First-principles data

Compound, Theory, Remark, Migration energy of the Cu–vacancy pair on Ru sites along [1-210] [eV], Migration energy of the Cu–vacancy pair on Ru sites along [30-3-2] [eV]
diffusion of Cu along the (10-13)[1-210] symmetric tilt GB in hcp Ru, r2SCAN meta-GGA, this method missed its lab check, 1.19, 2.97